The recoil ejection of O from the surface of bare tetragonal SrTiO3(001), SrO-ended (kick along the outward normal to the O atom, which has 1 O-Ti and 4 O-Sr bonds to the surface and is outermost, 1.21 nm² cell at 0 K) was studied in DFT-r2SCAN (remark: not checked against measurements), where its unrelaxed removal energy of neutral O (all atoms fixed) equals 8.69 eV.
The Hf_Si–Mg_Si pair in quartz (SiO2) (P3221) (charge -1, spin 1/2, about C1 symmetry, nucleus: Si with 4 O at 1.61 to 1.65 Å, 4.15 Å from the atom with the most spin) was studied in DD-PBE0 on HSE06 geometries (remark: HSE06, which gave the structure, may spread the hole too far; the isotropic part lacks core polarization), where its Si-29 contact hyperfine constant equals 0.83 MHz and its ²⁹Si anisotropic HFCC A_aniso (A∥ = A_iso + 2A_aniso) equals -0.20 MHz.
A free-standing 0.78 nm thick (10-10) film of TaSi2 (P6222) (11 atomic layers, both faces Si-terminated and cut 0.66 Å above the next Si layer) was studied in PBEsol + non-self-consistent spin-orbit coupling on rescaled r2SCAN geometries, where its DOS at E_F equals 0.429 states/(eV atom).
The La_Hf–Si_Hf pair in hafnon (HfSiO4) (charge -1, atom: Si with 5 O at 1.72 to 1.84 Å, part of the defect) was studied in HSE06 ΔSCF on r2SCAN geometries (remark: such values missed their lab check; the frozen core may make Si's shifts 10 to 20% too large), where its Si 2p binding energy shift with respect to the pristine bulk equals 2.18 eV.
Within r2SCAN+rVV10, Cs adatom on a free-standing 1T-PtS2 monolayer with a nearest-neighbour S divacancy across the layer, one vacancy in the top and one in the bottom face (remark: not checked against measurements; the empty opening is metastable) is found to have a trans-sheet penetration energy barrier measured from the as-landed position of 4.84 eV.
Within DFT-HSE06, the N_O–Nb_Hf pair in monoclinic HfO2 (charge -1, spin 1/2, on the O site with 4 Hf at a mean 2.20 Å, about C1 symmetry, nucleus: O with 3 Hf at 2.13 to 2.25 Å and 1 Nb at 2.17 Å, 2.17 Å from the atom with the most spin) (remark: the sign means little, as η is near 1) is found to have an e²qQ/h for ¹⁷O of -1.29 MHz and a quadrupolar asymmetry parameter η_Q of 0.90.
Within r2SCAN+rVV10, the reaction H(g) → H(surface) on H-decorated MoS2 single layer, 2.9 H adatoms per nm² (1.40 nm^2 surface supercell) (remark: not checked against measurements; a rebuilt layer, which a real surface needn't reach) is found to have an average reaction energy from zero to this coverage of -1.25 eV.
A Li_Al center in YAG (Y3Al5O12) (Wyckoff position 24d, coordinated by 4 O at an average distance of 1.77 Å) was studied in DD-RSH-CAM (remark: the host's gap may be too wide), where its (-/+) defect level above the top of the valence band equals 2.82 eV, its (-/+) defect level below the bottom of the conduction band equals 5.26 eV, its (2-/-) defect level above the top of the valence band equals 3.01 eV and its (2-/-) defect level below the bottom of the conduction band equals 5.07 eV.
Within DFT-HSE06, a Si atom (bonded to 2 O at 1.64 to 1.77 Å and 2 C at 1.86 to 1.88 Å; 3.2 Å from the defect's centre; 0.7 Å into the 4H-SiC from the interface) at a Si vacancy (charge +2; 0.7 Å into the 4H-SiC from the interface) in a stack of SiO2 on a 4H-SiC(11-20) substrate (remark: one small model of the interface; includes a wider rearrangement of the stack; atoms move off their sites) is found to have an IAO-derived net atomic charge q(Si) in the ground state of 1.41 e.
Within HSE06 on r2SCAN geometries, an O atom (bonded to 3 Ga and 1 Zn; 2.26 Å from the defect) at an O vacancy holding one H (charge -1; as H on metal; the missing O was bonded to 3 Ga; nearest metals Ga at 1.6 Å, Ga at 1.7 Å, Ga at 2.1 Å, Ga at 3.2 Å and Ga at 3.6 Å) in non-crystalline Ga-Zn oxide of metal composition Ga:Zn = 5:1 (remark: such values missed their lab check; a learned potential made the glass; metals trap two of the electrons) is found to have a ¹⁷O quadrupole coupling C_Q (eQV_zz/h) of 4.63 MHz.
A Ga atom (neighbours O at 1.79, 1.83 and 1.89 Å; H at 1.66 Å; nearest metal Zn at 3.05 Å; 1.66 Å from the defect) at an O vacancy holding one H (charge 0; as H on metal; the missing O was bonded to 3 Ga; nearest metals Ga at 1.7 Å, Ga at 2.0 Å, Ga at 2.0 Å, Zn at 3.5 Å and Ga at 3.5 Å) in amorphous Ga-Zn oxide (Ga:Zn = 2:1) was studied in LAK on r2SCAN geometries (remark: a learned potential made the glass; this form is never the stable one in HSE06), where its s-like net spin within the atom's PAW radius equals 0.029 electrons, its p-orbital spin population in the atom's PAW sphere equals 0.050 electrons and its d-projected spin population within the atomic PAW sphere equals 0.010 electrons.
Within PBEsol on HSE06 geometries, B on Si's site next to interstitial F in zinc-blende SiGe (F-43m) (an ordered alloy, charge -1, spin 1/2, about C3v symmetry, nucleus: Ge with 1 F at 2.20 Å and 3 Si at 2.36 Å, with the most spin) (remark: this charge is never the stable one; probably depends on the cell's size) is found to have a spin-up minus spin-down electron count in the atom's Voronoi cell of 0.201 electrons.